[harmonic transition-state theory on r2SCAN+rVV10//rev-vdW-DF2] reaction Rh(EtCp)* + H* → Rh* + EtCpH* on Rh(211), EtCpH: 1-ethylcyclopentadiene (remark: the same calculation in rev-vdW-DF2 missed its lab check on barriers; the saddle is only one stage's, and another may be higher; DFT didn't follow the whole path; the saddle is mainly another motion than the bond's breaking; the slab's lower magnetic state isn't used): log10 of the forward rate constant in s⁻¹ (200 °C, per site at unit coverages) = -1.5, log10 of the forward rate constant in s⁻¹ (300 °C, per site at unit coverages) = 0.8, log10 of the forward rate constant in s⁻¹ (400 °C, per site at unit coverages) = 2.5, log10 of the backward rate constant in s⁻¹ (300 °C, per site at unit coverages) = 6.6
[harmonic transition-state theory on r2SCAN+rVV10//rev-vdW-DF2] reaction Ru(CH3NC(CH3)NCH2)(Me-amd)(CO)2* → Ru(Me-amd)(CO)2* + CH3NC(CH3)NCH2* on Ru(10-15), Me-amd: N,N'-dimethylacetamidinate (remark: the same calculation in rev-vdW-DF2 missed its lab check on barriers; further bonds break past the saddle): log10 of the forward rate constant in s⁻¹ (200 °C) = 8.1, log10 of the forward rate constant in s⁻¹ (300 °C) = 8.9, log10 of the forward rate constant in s⁻¹ (400 °C) = 9.4, log10 of the backward rate constant in s⁻¹ (300 °C, per site at unit coverages) = -6.1
[harmonic transition-state theory on RPBE//rev-vdW-DF2] reaction CH2C(CH2)O* + O* → CH2C(CH)O* + OH* on the Cu(111) surface: log10 of the forward rate constant in s⁻¹ (200 °C, per site at unit coverages) = 0.7, log10 of the forward rate constant in s⁻¹ (300 °C, per site at unit coverages) = 2.9, log10 of the forward rate constant in s⁻¹ (400 °C, per site at unit coverages) = 4.4, log10 of the backward rate constant in s⁻¹ (300 °C, per site at unit coverages) = 7.5
[harmonic transition-state theory on r2SCAN+rVV10//rev-vdW-DF2] SiH3SiH2SiH2* → SiH2SiH2* + SiH3* on Si-terminated NbSi2(10-12) (remark: the same calculation in rev-vdW-DF2 missed its lab check on barriers): log10 of the forward rate constant in s⁻¹ (200 °C) = 10.1, log10 of the forward rate constant in s⁻¹ (300 °C) = 10.6, log10 of the forward rate constant in s⁻¹ (400 °C) = 10.9